Computed values

chalcopyrite ZnSiSb2 by HSE06 → computed band gap 1.17 eV